zinc-blende silicon carbide, substitutional Mg impurity at the Si site, defect charge -2, concentration 1e20 cm⁻³, carrier-phonon scattering not included by HSE06 (partly with r2SCAN force constants) + T-matrix and Boltzmann transport (remark: the same calculation in r2SCAN missed its lab check on dopants that give free carriers) => mean phonon-defect scattering rate from the mass change alone (2 THz) 0.0012 ns⁻¹, mean phonon-defect scattering rate from the mass change alone (3 THz) 0.0064 ns⁻¹, mean phonon-defect scattering rate from the mass change alone (4 THz) 0.022 ns⁻¹, mean phonon-defect scattering rate from the mass change alone (6 THz) 0.14 ns⁻¹, mean phonon-defect scattering rate from the mass change alone (8 THz) 0.77 ns⁻¹, mean phonon-defect scattering rate from the mass change alone (12 THz) 4.7 ns⁻¹
alpha-Al2O3 (R-3c), Ni on Al's site, charge +1, no free-carrier scattering, 1e20 defects/cm³ by HSE06 (partly with r2SCAN force constants) + T-matrix and Boltzmann transport (remark: the same calculation in r2SCAN missed its lab check on dopants that give free carriers) => mean phonon-defect scattering rate from the mass change alone (2 THz) 0.11 ns⁻¹, mean phonon-defect scattering rate from the mass change alone (3 THz) 0.71 ns⁻¹, mean phonon-defect scattering rate from the mass change alone (4 THz) 3.2 ns⁻¹, mean phonon-defect scattering rate from the mass change alone (6 THz) 57 ns⁻¹, mean phonon-defect scattering rate from the mass change alone (8 THz) 75 ns⁻¹, mean phonon-defect scattering rate from the mass change alone (12 THz) 34 ns⁻¹
β-silicon nitride (P6_3/m), substitutional Li impurity at the Si site, defect charge -3, concentration 1e20 cm⁻³, carrier-phonon scattering not included by PBEsol (partly with r2SCAN force constants) + T-matrix and Boltzmann transport (remark: the same calculation in r2SCAN missed its lab check on dopants that give free carriers; this method makes the pure crystal's conductivity far too high) => mean phonon-defect scattering rate from the mass change alone (2 THz) 0.083 ns⁻¹, mean phonon-defect scattering rate from the mass change alone (3 THz) 0.49 ns⁻¹, mean phonon-defect scattering rate from the mass change alone (4 THz) 1.1 ns⁻¹, mean phonon-defect scattering rate from the mass change alone (6 THz) 6.3 ns⁻¹, mean phonon-defect scattering rate from the mass change alone (8 THz) 21 ns⁻¹, mean phonon-defect scattering rate from the mass change alone (12 THz) 33 ns⁻¹